DFT results

Compound	Case	Theory	Remark	D_0 [eV]
gas-phase dissociation AlMe(NH2) → AlMe + NH2	-	r2SCAN-D4//ωB97X-D3(BJ)	not checked against measurements	3.14
gas-phase dissociation AlH3(thf) → AlH2(thf) + H	thf: tetrahydrofuran	ωB97M-V//ωB97X-D3(BJ)	not checked against measurements	3.80
gas-phase dissociation Co(OMe)2 → Co(OMe) + OCH3	-	ωB97M-V//ωB97X-D3(BJ)	not checked against measurements; unsure, as CCSD(T) disagrees; a ground state's spin is unsure; spin-contaminated	3.78
gas-phase dissociation SnH2(PMe3) → SnH2 + PMe3	-	r2SCAN-D4//ωB97X-D3(BJ)	not checked against measurements	1.33
gas-phase dissociation HtBu-amd → (CH3)2CNHC(CH3)NC(CH3)3 + CH3	parent molecule: N,N'-di-tert-butylacetamidine	B2GP-PLYP-D3(BJ)//ωB97X-D3(BJ)	not checked against measurements	3.42
the gas-phase dissociation TeHI → TeI + H	-	ωB97M-V//ωB97X-D3(BJ)	not checked against measurements	2.50
SeO2F → SeOF + O (gas phase)	-	CCSD(T)//ωB97X-D3(BJ)	not checked against measurements	2.50
gas-phase dissociation InMe2(dmp) → InMe2 + dmp	dmp: 3-dimethylaminopropyl	PBE0-D3(BJ)//ωB97X-D3(BJ)	not checked against measurements	3.08
cleavage of the Sc(SiH3)2–SiH3 bond in gas-phase Sc(SiH3)3	-	ωB97M-V//ωB97X-D3(BJ)	not checked against measurements	2.14
the gas-phase dissociation Mg(OH)(OEt) → Mg(OEt) + OH	-	ωB97M-V//ωB97X-D3(BJ)	not checked against measurements	4.68
gas-phase dissociation CMe2 → CMe + CH3	-	r2SCAN-D4//ωB97X-D3(BJ)	not checked against measurements; a ground state's spin is unsure	3.29
cleavage of the NiBr–NH2 bond in gas-phase NiBr(NH2)	-	B2GP-PLYP-D3(BJ)//ωB97X-D3(BJ)	not checked against measurements	2.49